* a-CaMgSi₂O₆, reaction Si-O + H2O → Si-OH + H-O of one molecule with one Si-O bond, single typical site, bond length 1.59 Å, target Si coordination: 4 O, leaving O coordination: 1 Si and 2 Ca, angles to the bond at O: 129°, 130°: rev-vdW-DF2 on r²SCAN+rVV10 geometries (remark: barely checked against measurements; a learned potential made the glass; other bonds change too; probably about 0.2 eV too low, to judge by coupled cluster on molecules; the search is unsure in glasses with a metal; the highest of 2 saddles; includes the molecule's move from another atom, where it may react more easily; the attacked bond doesn't fully break; a higher saddle may lie on the way) activation energy relative to the molecule's lowest-energy state next to the bond 1.70 eV
* β-Si₃N₄ in P6₃/m, no. 176, substitutional manganese on the silicon site, M_tot = 3 μ_B at q = 0, M_tot = 4 μ_B at q = -1: r²SCAN (remark: such energies were too low in their lab check) photon energy of vertical emission on electron capture at charge 0, if radiative 2.84 eV, vertical absorption energy for exciting an electron from the defect at charge -1 to the conduction band 4.32 eV, vertical PL energy, valence band hole captured by the defect at q = -1 0.67 eV, E_opt (vertical), hole photoionization to the valence band from charge 0 2.15 eV
* ZrN in Fm-3m, randomly placed H atoms on N sites, 12.0 per 100 lattice sites, or 24% of the N sites: r²SCAN on PBEsol geometries approximate relative contribution of zirconium to the PDOS at EF 87 %, approximate relative contribution of nitrogen to the PDOS at EF 13 %, approximate relative contribution of hydrogen to the PDOS at EF 0.0 %
* triclinic HfZrO₄ in P1̄, no. 2, substitutional tantalum on the hafnium site, chemically ordered alloy: r²SCAN with HSE06 band edges (remark: this method missed its lab check on levels) ZPL (h⁺ capture at q = 0) 4.50 eV, Franck–Condon relaxation energy on hole trapping by the 0 charge state 0.74 eV, average vibrational quantum for hole capture by a center of charge 0 79 meV, lower limit of the Huang-Rhys parameter for hole capture at q = 0 9.3, ΔEb (classical, nonradiative hole capture, q = 0) 4.78 eV, PL FWHM (300 K, hole capture, initial charge 0) 0.60 eV
* an O vacancy near the interface of SiO2 on 4H-SiC(11-20), 2.2 Å into the amorphous SiO2 from interface 2, at a site bonded to 2 Si: HSE (remark: one site in one model; one charge is only metastable; this method missed its lab check) thermodynamic transition level ε(+1/0) relative to the 4H-SiC valence band maximum -1.41 eV, ε(+1/0) relative to the conduction band minimum of 4H-SiC, measured downward 4.55 eV, thermodynamic transition level ε(+1/0) relative to the valence band maximum of amorphous SiO₂ 0.74 eV, (+1/0) charge transition level below the CBM of amorphous SiO₂ 6.73 eV
* an extra Zn atom in amorphous Al2O3, charge +2, mean over cells: r²SCAN (remark: not checked against measurements; a learned potential made the glass; a lower path may be missing) barrier for 10 Å migration out of its deepest site 2.65 eV
* Ag2ScAl in Fm-3m: r²SCAN (remark: not checked against measurements) Ag p-orbital share of the PDOS at EF 6 %, percentage Ag d character of the projected density of states at the Fermi level 9 %
* methylated amorphous SiO2 (a model of SiOCH), with 2.8 Si-CH3 and 1.4 OH per nm², reaction RuCpEt(CO)2 → Ru(C5H5)Et(CO)* + CO (RuCpEt(CO)2 = dicarbonyl(cyclopentadienyl)(ethyl)ruthenium) at a full inhibitor layer of acetic acid (bound by AcOH + OH* → C2H3O2* + H2O; 0.7 per nm²), 1.45 nm² cell, gas at 10 Pa: transition-state theory on rev-vdW-DF2//r²SCAN+rVV10 (remark: not checked against measurements; from a constrained structure, not a true saddle; one patch of a glass that a learned potential made; the slab may have a lower form; with estimated vibrations) log₁₀ of the net reaction rate per surface site (s⁻¹) at 150 °C, side reactions ignored -22.9, log₁₀ of the net reaction rate per surface site (s⁻¹) at 250 °C, side reactions ignored -18.8, log₁₀ of the net reaction rate per surface site (s⁻¹) at 350 °C, side reactions ignored -16.0
* complexation reaction [TiF₃(H₂O)₃] + F⁻ ⇌ [TiF₄(H₂O)₂]⁻ + H₂O in aqueous solution: ωB97M-V/SMD//B3LYP-D4 with 12 explicit outer waters (remark: this method missed its lab check; the method's mean absolute error on like measurements is 1.8 log units) log₁₀ K_bind (25 °C) 3.3, ΔrG⦵(25 °C) -18.8 kJ mol⁻¹
* amorphous HfO₂ surface bearing 6.7 OH groups per nm², reaction [C5H9O2]* + Hf(NMe2)4 → NMe2* + [C5H9O2]Hf(NMe2)3* (Hf(NMe2)4 = tetrakis(dimethylamido)hafnium) at a full inhibitor layer of pivalic acid (bound by tBuCOOH + OH* → C5H9O2* + H2O; 3.3 per nm²), less one molecule per cell,, in-plane cell area 1.19 nm², pressure of the gas 10 Pa: transition-state theory on r²SCAN+rVV10 (remark: not checked against measurements; from a constrained structure, not a true saddle; one patch of a glass that a learned potential made; with estimated vibrations) log10 of the prefactor of the reaction from the adsorbed state in s⁻¹ at 250 °C 7.9, log10 of the first-order rate constant for reaction of the adsorbed species, in s⁻¹, at 250 °C 0.1
* ZnTe, substitutional zirconium on the zinc site: HSE highest stable charge state 2 e, lowest stable charge state -1 e
* monoclinic InGaZnO₄ in P2/m, no. 10, substitutional platinum on the gallium site, cation-ordered cell, M = 0 μB at charge +1, M = 1 μB at charge 0: DD-r²SCAN + one-dimensional multiphonon theory with HSE06 coupling (remark: a lower electronic state was found; such values missed their lab check badly, and real capture can be far faster) hole-capture cross section of the 0 charge state at 300 K, direct multiphonon process 9.5e-17 cm²